Simulation summary

Crystal & Case & Functional & Remark & E(-2/-3) − E_V, with E_V of Si0.75Ge0.25 [eV] \\
\hline
silicon vacancy near the interface between SiO2 and Si0.75Ge0.25(110) strained to the Si lattice & depth 8.7 Å in Si0.75Ge0.25 from interface 1, 4 Si nearest neighbours & HISS & one site in one model; one charge is only metastable; the defect moves or rebonds away from this site; a nearby site is lower; a lower state of another sort isn't counted; its rebonding leaves an atom further out short of a bond; not converged with the cell's size; the same calculation in HSE06 missed its lab check & 1.22 \\